## BaLaCu4 (P6/mmm)
r2SCAN results
bulk modulus B: 54 GPa

## Mg2InGaI6 (P21/m), (103) surface
r2SCAN+rVV10 results
E_surf: 0.19 J/m²

## Ag21Cu3Si7BO32 (R3, rhombohedral)
r2SCAN results
formation energy: -1.19 eV atom⁻¹

## calcium tantalum oxide Ca3Ta2O8 (I41/a, tetragonal)
r2SCAN results
formation energy: -3.31 eV atom⁻¹

## Ba3Ga3Ge2TaO14 (P321, trigonal)
HSE06 results
theoretical smallest direct gap: 5.36 eV

## AlB2P3 (Cc, monoclinic)
r2SCAN results
shear modulus G: 102 GPa
elastic modulus (E): 243 GPa

## cadmium tantalum niobium oxide Cd2TaNbO7 (Imma, orthorhombic)
r2SCAN results
shear modulus G: 90 GPa
elastic modulus (E): 229 GPa

## Ag15MoI2F12 (C2/m, monoclinic)
HSE06 results
theoretical smallest direct gap: 1.01 eV

## zirconium gallium germanide ZrGaGe2 (Cmcm, orthorhombic), (010) facet, sites: 1
RPA, on RPBE's structures results
RPA adsorption energy of H: -0.22 eV
E_ads^RPA(OH): -0.22 eV
RPA relative adsorption energy Ead(H) − Ead(OH): 0.00 eV

## Sr3Fe2TiO8 (P4/mmm), (103) surface
r2SCAN+U results
E_vac − E_VBM: 5.34 eV

## sodium magnesium tin selenide Na2MgSnSe4 (I-42m, tetragonal)
PBEsol results
formation energy: -0.87 eV atom⁻¹

## Zr8Al4C7S5 (P3m1, trigonal)
r2SCAN results
volume: 15.0 Å³/atom

## aluminum tungsten oxide Al2WO6 (Pnma, orthorhombic)
r2SCAN results
magnetic moment: 0.00 μB per atom

## AgCd11Zn4Te15F (Cm, monoclinic), (010) facet
r2SCAN results
E_surf: 0.25 J/m²

## Ag2HgGeSeS3 (Cm)
HSE06 results
volume: 24.1 Å³/atom

## tin tantalum oxide SnTa2O6 (Pnma, orthorhombic)
r2SCAN results
formation energy: -2.69 eV atom⁻¹

## gadolinium cuprate (I4/mmm, tetragonal)
r2SCAN+U+rVV10 results
magnetic moment: 0.00 μB per atom

## yttrium rhodium nitride Y4Rh2N (Fd-3m, cubic)
r2SCAN results
volume: 19.9 Å³/atom

## copper gallium iridium oxide Cu3Ga2IrO6 (C2/m, monoclinic)
r2SCAN+U results
volume: 11.3 Å³/atom

## KRu4Sb12 (Im-3), (110) surface
r2SCAN results
E_surf: 0.88 J/m²

## ScHf8TiN12 (C2/m), (10-2) surface
r2SCAN results
electron work function: 2.69 eV

## MgRhSn2 intermetallic (Cmcm, orthorhombic)
r2SCAN results
magnetic moment: 0.00 μB per atom

## RbKNa2Bi2Si2O7(CO3)2 (P1, triclinic)
r2SCAN+rVV10 results
magnetic moment: 0.00 μB per atom

## Ag15HgMoO4(AsO4)(SO4)2Te4 (P1, triclinic)
r2SCAN results
magnetic moment: 0.00 μB per atom